r²SCAN gives USb2 [P4/nmm] (+0.5% uniaxial strain along [100]) (remark: doubtful: the cells may be in different spin or electronic states, so their differences needn't come from the stated change) a reflectance at 589 nm of 50.10 %, a refractive index n (λ = 589 nm) of 3.467, an Im(ñ) at 589 nm of 2.800, a refractive index n (λ = 193 nm) of 1.560 and an Im(ñ) at 193 nm of 2.757.
rev-vdW-DF2 predicts that HNiTe2 [Pmn2_1, orthorhombic] has a reflectance at 589 nm of 48.76 %, a refractive index n (λ = 589 nm) of 2.042, a refractive index n (λ = 193 nm) of 1.714 and an Im(ñ) at 193 nm of 1.690.
HSE06 predicts that Cu2YbBaSe2F2 [P4mm, tetragonal] (on the lattice of BaEuCu2Se2F2) has a reflectance at 589 nm of 20.44 %, a refractive index n (λ = 589 nm) of 2.650, an Im(ñ) at 589 nm of 0.000, a refractive index n (λ = 193 nm) of 2.174 and an Im(ñ) at 193 nm of 1.229.
r²SCAN predicts that NbIr [P4/mmm] has a reflectance at 589 nm of 54.88 %, an Im(ñ) at 589 nm of 3.021, a refractive index n (λ = 193 nm) of 1.329 and an Im(ñ) at 193 nm of 2.834.